LiVO$_3$ (space group Cm, no. 8)
functional: DFT-PBEsol
average nearest-neighbor distance at the 4-coordinate Li site: 1.943 Å

PSeCl (space group P3m1, no. 156)
functional: r2SCAN+D4
harmonic average of the effective mass of holes over crystal directions: 0.773 mₑ

TaSi$_2$C$_3$ (space group P3m1, no. 156), uniaxial strain ε = +2% along [0001]
functional: DFT-r2SCAN
DOS within ~0.2 eV of E$_F$: 0.367 states/eV per atom
strain energy per atom: 6.000 meV per atom
tension-positive uniaxial stress: 8.093 GPa

NbCu$_2$Al (space group P4mm, no. 99)
functional: DFT-r2SCAN
DOS within ~0.2 eV of E$_F$: 0.338 states/eV per atom
Fermi-surface average of v$_F$: 6.162 10⁵ m/s
intraband plasma frequency ω$_p$ (isotropic average): 5.223 eV
free-carrier plasma energy in the ab plane: 5.460 eV
intraband plasma frequency ω$_p$ (E ∥ c): 4.713 eV
direction-averaged ρλ: 12.24 10⁻¹⁶ Ω m²

LaAg$_2$Al$_2$ (space group I4/mmm, no. 139), [110] axis strained by +3%, remaining dimensions unchanged
functional: DFT (LDA)
calculated E$_{gap}$: 0.00 eV

Mg$_2$Pb$_3$ (space group R$\bar{3}$m, no. 166)
functional: DFT-PBEsol
theoretical density: 8.328 g/cm3
mean NN distance: 3.204 Å
lattice parameter a: 3.451 Å
c lattice constant: 38.88 Å
average nearest-neighbor distance at the 12-coordinate Pb site: 3.382 Å

MgPb2SnS4 (space group P2/m)
functional: DFT-HSE06
cell volume per atom: 23.9 Å³ per atom

Mo$_2$AuC (space group P6$_3$/mmc, no. 194)
functional: HISS
calculated E$_{gap}$: 0.00 eV

GaAl$_4$P$_2$As$_3$ (space group R3m, no. 160)
functional: DFT (LDA)
effective mass of electrons: 0.34 mₑ

YW2Si2C (space group P4/mmm)
functional: PBEsol+SOC
cell volume per atom: 15.3 Å³ per atom

Hf2W3Pt (space group R-3m)
functional: DFT-PBEsol
incompressibility: 236 GPa

hcp Ir (space group P6$_3$/mmc, no. 194), +1.2% (11$\bar{2}$0) biaxial strain
functional: DFT-r2SCAN
remark: without LO-TO splitting
maximum zone-center phonon frequency (no LO-TO splitting): 184 cm^-1

CaFeCoSiP (space group Imm2, no. 44)
functional: optB88-vdW
DOS within ~0.4 eV of E$_F$: 0.552 states/eV per atom
ΔH$_{mix}$ relative to CaCo$_2$SiP (I4mm) and CaFe$_2$SiP (I4mm): -19.72 meV per atom

ScZnRhO4 (space group Imma), +1.5% biaxial strain in the (100) plane
functional: DFT-r2SCAN
cell volume per atom: 11.5 Å³ per atom

corundum-type Ir$_2$O$_3$
functional: SCAN+rVV10
formation energy: -0.47 eV per atom

LaAgTe (space group P4/nmm, no. 129), uniaxial strain ε = +1.5% along [100]
functional: r2SCAN+SOC
cell volume per atom: 29.8 Å³ per atom

Sr$_3$In$_4$O$_9$ (space group R32, no. 155)
functional: DFT-PBEsol
effective mass of electrons: 0.29 mₑ

BaCu2SiS3Se (space group P1), on the lattice of BaCu2GeS3Se
functional: DFT-r2SCAN
wavenumber of the lowest-lying optical phonon at the Brillouin zone centre (negative if imaginary): 31.32 cm^-1

AlB$_2$P$_2$Sb (space group P3m1, no. 156), in the unit cell of GaB$_2$P$_2$Sb
functional: HISS
wavenumber of the lowest-lying optical phonon at the Brillouin zone centre (negative if imaginary): 106.5 cm^-1

AgScTe$_2$ (space group P$\bar{4}$m2, no. 115)
functional: PET-OMAD-S (machine-learned potential)
formation energy: -0.58 eV per atom

Al$_5$N$_3$As$_2$ (space group R3m, no. 160)
functional: mTASK
DOS within ~0.2 eV of E$_F$: 0.287 states/eV per atom

ScTiAu$_2$ (space group Pmma, no. 51)
functional: DFT-r2SCAN
calculated E$_{gap}$: 0.00 eV

Ba$_2$FeO$_3$ (space group Immm, no. 71)
functional: DFT-PBEsol
remark: without LO-TO splitting
maximum zone-center phonon frequency (no LO-TO splitting): 502 cm^-1

Ag$_2$ZnPbTe$_4$ (space group I$\bar{4}$2m, no. 121)
functional: DFT-HSE06
cell volume per atom: 33.2 Å³ per atom